Computed values

Task: estimate the PBEsol result for the band of the symmetric Si-Cl stretch of Cl bonded to Si (mixed with the Si-Si stretch of SiH bonded to two Cl and Si; one mode per cell) at the reacting site after the step SiH2Cl2(g) → SiHCl2* + H* (at the two atoms of one dimer (bare Si and bare Si)) on clean Si0.25Ge0.75(001)-2×1 (computational cell 2.5 nm² in area) (remark: not checked against measurements; the product may have lower forms; rough, from few k-points).
Answer: sum of the two in-plane components of the infrared intensity per cell 2.5 km/mol

Q: What does HSE06 ΔSCF on r2SCAN+rVV10 geometries give for a C atom (bonded to H, C and 2 Co) of intact adsorbed dicobalt hexacarbonyl tert-butylacetylene on bare a-InGaZnO$_{4}$ (adsorption density 0.86 nm⁻²) (remark: its lab check passed, but had no case like this; one small patch, and a learned potential made the glass)?
A: The carbon 1s ionisation energy referred to the adsorbate-free surface's vacuum level after calibration against a single measured line is 290.00 eV.

Q: What does r2SCAN with HSE06 band edges give for an Ir substitutional on Al in AlN (aluminium nitride) (remark: a charge may not be stable)?
A: The lowest stable charge state q is -4 e.

Q: What does r2SCAN with spin–orbit coupling give for pyrite copper ditelluride (r2SCAN-relaxed structure)?
A: The ρ₀λ figure of merit in the constant-mean-free-path approximation is 22.1 ×10⁻¹⁶ Ω m².

Task: estimate the r2SCAN+rVV10//rev-vdW-DF2 result for O loss from MoOCl$_{4}$* to give MoCl$_{4}$* and O* on the Si-terminated (112) facet of tetragonal-phase MoSi$_{2}$ already carrying 19.4 Mo adatoms per nm² (slab area 1.24 × 10⁻¹⁴ cm² per cell) (remark: the same calculation in rev-vdW-DF2 missed its lab check on clean surfaces' barriers; the surface itself rearranges; the layer rearranges into a lower form than its reference; an adsorbed state may be short-lived; it may split as it lands; the barrier may be far too high, as the path may not begin at the reactant's lowest pose; only an estimate, as no saddle converged).
Answer: forward barrier E$_{a}$,fwd, referenced to the adsorbed reactant 0.40 eV

Task: estimate the harmonic transition-state theory on optB88-vdW//rev-vdW-DF2 result for the reaction (Cp)* → CHCHCHCHCH* on Rh(111) precovered with 9.9 O per nm² (slab area 1.01 × 10⁻¹⁴ cm² per cell) (remark: the same calculation in rev-vdW-DF2 missed its lab check on clean surfaces' barriers; the layer rearranges into a higher form than its reference, and a lower one may exist; the search may have missed a lower arrangement of the layer).
Answer: log10 of the forward rate coefficient in s⁻¹ at 200 °C -4.9, log10 of the forward rate coefficient in s⁻¹ at 300 °C -1.8, log10 of the forward rate coefficient in s⁻¹ at 400 °C 0.4 and log10 k$_{r}$ (s⁻¹) for the reverse reaction at 300 °C 11.7

Task: estimate the HSE06 on r2SCAN geometries result for slip by 1/2[1$\bar{1}$0] on the (111) plane in Si (elemental silicon) in Fd$\bar{3}$m (shuffle-set slip, 10×10²⁰ valence-band holes per cubic centimeter) (remark: not checked against measurements; the cell has little or no gap).
Answer: unstable SFE with out-of-plane relaxation only 1801 mJ/m²

Task: estimate the RPBE//rev-vdW-DF2 result for H$_{2}$ on C$_{6}$H$_{6}$/Mo(110) at a precoverage of 2.3 C$_{6}$H$_{6}$/nm² (slab area 1.75 × 10⁻¹⁴ cm² per cell) (remark: the same calculation in rev-vdW-DF2 missed its lab check on clean surfaces; it may split as it lands; the clean surface's cell may differ in width).
Answer: change in adsorption energy relative to the clean surface (positive = weaker binding) 0.05 eV

Q: What does r2SCAN+rVV10 give for non-polar orthorhombic (Pbcn) HfO2 with Al on 3.12% of the cation sites, Gd on 3.12% of the cation sites and compensating vacancies on 1.56% of the O sites (stress-free, one quasi-random Hf30AlGdO63 cell)?
A: The V/N$_{cation}$ is 36.06 Å^3.

Task: estimate the r2SCAN+rVV10 result for the reaction Si-C + NH3 → Si-NH2 + H-C of one molecule with one Si-C bond in organosilicate glass (SiCOH) with 25% of the bridging O atoms replaced by CH$_{2}$ (Si$_{32}$C$_{16}$O$_{48}$H$_{32}$ supercell) (pre-reactive complex, one typical scissile bond (1.85 Å), attack at Si bearing 2 O and 2 C, leaving-group C attached to 2 H and 2 Si at 110°, 110° and 111° to the scissile bond) (remark: the glass is a bond-switching model).
Answer: leaving-group distance d(Si–C_lg) at the attacked Si 1.85 angstrom, interatomic distance from the attacked Si center to the N of the reacting molecule 4.28 angstrom, N(molecule)–H(transferred) distance 1.02 angstrom and C···H distance (leaving atom to transferred atom) 3.58 angstrom

Task: estimate the RPBE result for interstitial C at the asymmetric 61.9° grain boundary (1 -5 5)/(-7 -1 1) (Σ17) in fluorite CoSi2 (site ranked 76 of 107 from the most stable by a learned potential, 0.99 solute atoms per nm²) (remark: not checked against measurements; may depend on the cell's size).
Answer: segregation energy relative to the most stable site in bulk CoSi$_{2}$ (negative if bound) 0.67 eV

Task: estimate the ωB97M-V/SMD//B3LYP-D4 with no outer waters result for aqueous-phase [Zn(C$_{7}$H$_{6}$N$_{2}$)(H$_{2}$O)$_{5}$]2+ (octahedral, singlet, ligand bound by 1 ring N, protonated at ring N; ligand, in any protonation state: benzimidazole).
Answer: E(HOMO) -9.040 eV, lowest unoccupied molecular orbital (LUMO) energy (state may be diffuse) 0.364 eV, implicit solvation energy -812.2 kJ/mol and dipole moment (origin at the center of mass) 10.92 D

Q: What does ωB97M-V//ωB97X-D3(BJ) give for the gas-phase ion-pair formation e⁻ + HfBr(NMe2)3 → HfBr(NMe2)2⁺ + NMe2⁻ + e⁻ (remark: not checked against measurements)?
A: The 0 K thermochemical limit for the reaction is 9.74 eV.

Task: estimate the r2SCAN+rVV10 result for wurtzite GaN with In on 4.17% of the cation sites (stress-free, one quasi-random Ga46In2N48 cell, single domain) (remark: this method missed its lab check).
Answer: piezoelectric coefficient d$_{33}$ 2.8 pm/V, piezoelectric coefficient d$_{31}$ -1.5 pm/V, piezoelectric coefficient d$_{15}$ -3.4 pm/V and d33,f (clamped film, along c) 2.07 pm/V

Q: What does ωB97X-D3(BJ) (ωB97X-V for some structures) give for the Ru(C$_{6}$H$_{6}$)···CH$_{3}$CH$_{2}$I precursor complex on the gas-phase oxidative-addition pathway to Ru(C$_{2}$H$_{5}$)(C$_{6}$H$_{6}$)I (spin multiplicity 3)?
A: The ΔS with respect to the free reactants at 298 K and 1 bar is -133.0 J/(mol K).

Q: What does r2SCAN+rVV10 give for the 8-cation-layer unsupported (100) slab of anatase TiO$_{2}$ (space group I41/amd) (clean slab with optimized in-plane lattice vectors, areas as cleaved) (remark: not checked against measurements)?
A: The d_1,2 (cation layers numbered from the surface, mean of both surfaces) is 1.633 angstrom, the d_2,3 (cation layers numbered from the surface, mean of both surfaces) is 2.111 angstrom, the d_3,4 (cation layers numbered from the surface, mean of both surfaces) is 1.749 angstrom and the d_4,5 (cation layers numbered from the surface, mean of both surfaces) is 2.035 angstrom.

Q: What does B2GP-PLYP-D3(BJ)//ωB97X-D3(BJ) give for the gas-phase dissociative electron attachment e⁻ + c-C4H7F → C4H7⁻ (SMILES [CH]1CCC1) + F (parent molecule: fluorocyclobutane) (remark: not checked against measurements)?
A: The 0 K thermochemical limit for the reaction is 5.05 eV.

Q: What does scalar-relativistic r2SCAN give for an isolated system of one neutral calcium atom and one neutral krypton atom (most stable electronic state found)?
A: The highest occupied molecular orbital energy at a separation of 0.6 Å is -5.33 eV, the highest occupied molecular orbital energy at a separation of 0.7 Å is -4.26 eV, the highest occupied molecular orbital energy at a separation of 0.8 Å is -2.82 eV, the highest occupied molecular orbital energy at a separation of 0.9 Å is -1.86 eV, the highest occupied molecular orbital energy at a separation of 1 Å is -3.02 eV and the highest occupied molecular orbital energy at a separation of 1.1 Å is -2.75 eV.

Q: What does CCSD(T)//ωB97X-D3(BJ) give for the CClBrI + Br⁺ + 2e⁻ channel in the electron ionization of gas-phase CClBr$_{2}$I?
A: The 0 K thermochemical limit for the reaction is 13.90 eV.

Task: estimate the r2SCAN + transition-state theory result for molecular H$_{2}$ at an interstitial site in a-Ga$_{2}$O$_{3}$ (averaged over void-adjacent sites) (remark: a learned potential made the glass; not checked against measurements).
Answer: log10 of the lowest-barrier hop's rate per second, charge 0, H$_{2}$ moving to another site, at 100 °C -7.7, log10 of the lowest-barrier hop's rate per second, charge 0, H$_{2}$ moving to another site, at 250 °C -2.1 and log10 of the lowest-barrier hop's rate per second, charge 0, H$_{2}$ moving to another site, at 400 °C 0.9

Q: What does r2SCAN+rVV10//rev-vdW-DF2 give for the HI(a) → H(a) + I(a) dissociation step on the Si-terminated NiSi$_{2}$(111) facet (remark: the same calculation in rev-vdW-DF2 missed its lab check)?
A: The forward barrier E$_{a}$,fwd, referenced to the adsorbed reactant is 0.20 eV and the E$_{a}$,app (from the gas-phase reactant) is -0.07 eV.

Task: estimate the transition-state theory with Eckart tunneling on PBE0-D3(BJ)//ωB97X-D3(BJ) result for gas-phase ligand exchange between TiBr$_{4}$ and BCl$_{3}$ to form TiBr$_{3}$Cl and BBrCl$_{2}$ (remark: not checked against measurements).
Answer: log10 k$_{HPL}$ at 100 °C (k in cm³/molecule/s) -20.4, log10 k$_{HPL}$ at 200 °C (k in cm³/molecule/s) -19.0, log10 k$_{HPL}$ at 300 °C (k in cm³/molecule/s) -18.2 and log10 k$_{HPL}$ at 400 °C (k in cm³/molecule/s) -17.5

Task: estimate the r2SCAN result for an In interstitial defect in Ge (germanium) (at the energy minimum of the migration path) (remark: a rival form or path lies close; this method missed its lab check).
Answer: relaxation volume (charge state +1, electron reservoir at the VBM) 30.8 Å^3 and relaxation volume for q = +1, E$_{F}$ at the CBM 38.3 Å^3

Q: What does r2SCAN-D4//ωB97X-D3(BJ) give for the gas-phase dissociative electron attachment e⁻ + Cu(acac)(CNMe) → Cu(CNMe) + acac⁻ (CNMe: methyl isocyanide, acac: acetylacetonato) (remark: not checked against measurements)?
A: The 0 K thermochemical limit for the reaction is 1.83 eV.